Simulation summary

OII-hafnium oxide was studied in GW (G0W0 from HSE06), where its theoretical band-gap energy equals 5.21 eV. As measured, HfO2 (monoclinic, P21/c) has a band gap of 5.7 eV.
Within HSE06+D3(BJ), ZrOTe in P6_3mc is found to have a theoretical band-gap energy of 0.00 eV.
Within r²SCAN+SOC, Ti4Ir2Si3Ge in Imma (remark: doubtful: it includes the strain energy of another functional's geometry) is found to have a ΔE_f of -0.89 eV per atom.
Al2PN in Amm2 was studied in HSE, where its theoretical E_g^dir equals 1.062 eV.